Gold-197 Mössbauer spectra of Pt2AuS4 [P2/m, #10] was studied in r²SCAN, where its quadrupolar splitting for Au equals -2.78 mm/s, its V_zz at the Au nucleus equals -23.8 ×10²¹ V/m² and its (V_xx − V_yy)/V_zz at the Au site equals 0.80. Within r²SCAN, gold-197 Mössbauer spectra of La2AuGe3 [Imm2, #44] is found to have a quadrupolar splitting for Au of 2.05 mm/s, a V_zz at the Au nucleus of 19.3 ×10²¹ V/m² and a (V_xx − V_yy)/V_zz at the Au site of 0.16. Iridium-193 Mössbauer spectra of Ni2IrS4 [Imma, #74] was studied in r²SCAN, where its quadrupolar splitting for Ir equals -1.68 mm/s, its V_zz at the Ir nucleus equals -10.9 ×10²¹ V/m² and its (V_xx − V_yy)/V_zz at the Ir site equals 0.09. Gold-197 Mössbauer spectra of Bi2PdAuO6 [P2_1/c, #14] was studied in r²SCAN, where its quadrupolar splitting for Au equals -1.44 mm/s, its V_zz at the Au nucleus equals -12.2 ×10²¹ V/m² and its (V_xx − V_yy)/V_zz at the Au site equals 0.86. Gold-197 Mössbauer spectra of Ca3Pd9AuB2 [P-3m1, #164] was studied in r²SCAN, where its quadrupolar splitting for Au equals -3.18 mm/s, its V_zz at the Au nucleus equals -30.0 ×10²¹ V/m² and its (V_xx − V_yy)/V_zz at the Au site equals 0.00. The 193Ir Mössbauer spectrum of LaIrP2 [R-3m] was studied in r²SCAN, where its quadrupolar splitting for Ir equals 1.13 mm/s, its V_zz at the Ir nucleus equals 7.36 ×10²¹ V/m² and its (V_xx − V_yy)/V_zz at the Ir site equals 0.00. Within r²SCAN, gold-197 Mössbauer spectra of GdAu [Cmcm, #63] is found to have a quadrupolar splitting for Au of 2.02 mm/s, a V_zz at the Au nucleus of 19.0 ×10²¹ V/m² and a (V_xx − V_yy)/V_zz at the Au site of 0.15. Iridium-193 Mössbauer spectra of La6Rh2IrTe3 [C2/m, #12] was studied in r2SCAN+rVV10, where its quadrupolar splitting for Ir equals -1.76 mm/s, its V_zz at the Ir nucleus equals -11.4 ×10²¹ V/m² and its (V_xx − V_yy)/V_zz at the Ir site equals 0.08.